Simulation summary

At the r2SCAN+rVV10 with HSE06 band edges level, SrSiO$_3$(10$\bar{1}$) with a SrGeO$_3$(10$\bar{1}$) overlayer shows a valence-band offset (SrGeO$_3$ minus SrSiO$_3$) of 0.103 eV and a conduction-band offset (SrGeO$_3$ minus SrSiO$_3$) of -1.09 eV. According to r2SCAN+rVV10 with HSE06 band edges, MoSe2 on Mo0.25W0.75S2 (remark: this method failed a lab check: barrier for holes) has a valence-band offset (Mo$_{0.25}$W$_{0.75}$S$_2$ minus MoSe$_2$) of -0.338 eV. According to r2SCAN+rVV10 with HSE06 band edges, Fm-3m RbF(100) on Fm-3m CsF(100), fit 2 has a valence-band offset (RbF minus CsF) of 0.0404 eV and a conduction-band offset (RbF minus CsF) of 0.437 eV. According to r2SCAN, tetragonal Ta$_3$Co (P4/mmm, No. 123) (spin-restricted) has a ρ of 15.58 g/cm3, an energy of cohesion of 7.13 eV per atom and an electronic density of states at the Fermi level N(E$_F$) of 0.831 per eV per atom. At the r2SCAN+rVV10 with HSE06 band edges level, monolayer ZrS2 on MoSi2(110) (remark: this method failed a lab check: a barrier's change between two contacts, against spectra) shows an n-type SBH of 0.351 eV and a p-type SBH of 1.64 eV. According to r2SCAN+rVV10, I-42d CdSiAs2(110) on P4/nmm LaSF(001) has a work of separation of 0.560 J/m^2, a shortest interatomic distance across the interface of 2.30 angstrom and an interface dipole potential of 0.344 eV. According to HSE06 + spin-orbit coupling, the Si$_{0.125}$Ge$_{0.875}$/Si$_{0.875}$Sn$_{0.125}$ heterojunction, pseudomorphic on Si$_{0.375}$Ge$_{0.625}$(001) has a conduction-band offset (Si$_{0.875}$Sn$_{0.125}$ minus Si$_{0.125}$Ge$_{0.875}$) of -0.433 eV, a valence-band offset (Si$_{0.125}$Ge$_{0.875}$ minus Si$_{0.875}$Sn$_{0.125}$) of 0.428 eV, a theoretical bandgap of Si$_{0.125}$Ge$_{0.875}$ of 0.834 eV and a theoretical bandgap of Si$_{0.875}$Sn$_{0.125}$ of 0.830 eV. According to r2SCAN+rVV10 with HSE06 band edges, MnS(100) with a SiO$_2$(001) [P4$_1$2$_1$2] overlayer has a valence-band offset (SiO$_2$ minus MnS) of -3.40 eV and a conduction-band offset (SiO$_2$ minus MnS) of 1.34 eV. According to r2SCAN+rVV10, YZn(110)/Bi$_2$Se$_3$O$_{10}$(110) (remark: this method failed a lab check: work of separation) has a work of separation of 2.58 J/m^2. At the HSE06 + spin-orbit coupling level, In0.5625Ga0.4375As/Al0.125Ga0.875As0.1875Sb0.8125 on InP(001) shows a conduction-band offset (Al$_{0.125}$Ga$_{0.875}$As$_{0.1875}$Sb$_{0.8125}$ minus In$_{0.5625}$Ga$_{0.4375}$As) of 0.816 eV, a valence-band offset (In$_{0.5625}$Ga$_{0.4375}$As minus Al$_{0.125}$Ga$_{0.875}$As$_{0.1875}$Sb$_{0.8125}$) of -0.613 eV, a theoretical bandgap of In$_{0.5625}$Ga$_{0.4375}$As of 0.601 eV and a theoretical bandgap of Al$_{0.125}$Ga$_{0.875}$As$_{0.1875}$Sb$_{0.8125}$ of 0.803 eV. According to r2SCAN+rVV10, BeF$_2$(10$\bar{1}$0)/ScAlO$_3$(110) has a work of separation of 2.24 J/m^2, a shortest interatomic distance across the interface of 1.59 angstrom and an interface dipole potential of 2.12 eV. According to r2SCAN+rVV10, KO(111)/PtS$_2$(0001) has a work of separation of 0.423 J/m^2, a shortest interatomic distance across the interface of 3.11 angstrom and an interface dipole potential of -3.02 eV. At the r2SCAN+rVV10 with HSE06 band edges level, P63mc GaN(10-10) on P42/mbc SeO2(100), fit 2 shows a valence-band offset (GaN minus SeO$_2$) of 3.34 eV and a conduction-band offset (GaN minus SeO$_2$) of 1.52 eV. According to PBEsol, ErIr2Pt (P4/mmm) has a cell volume per atom of 15.9 Å³/atom. At the r2SCAN level, rhombohedral Ta$_2$Cr$_3$Ge (R$\bar{3}$m, No. 166) shows a ρ of 11.75 g/cm3, a formation energy ΔE$_{cp}$ relative to the most competing phases of 64 meV per atom, an energy of cohesion of 5.17 eV per atom and an electronic density of states at the Fermi level N(E$_F$) of 0.30 per eV per atom. According to r2SCAN+rVV10, tetragonal ZrTiAl$_6$ (P4/mmm, No. 123) (partner: Al(001)) has an interfacial adhesion work W$_{adh}$ with Al(001) at the r²SCAN+rVV10 level of 3.69 J/m^2.